Calculated properties

According to r²SCAN, AlN: AlN with 1 Ge, 1 O and 1 H added, and 1 Al and 2 N removed, structure 2397bd has an E − E_initial of -3.20 eV.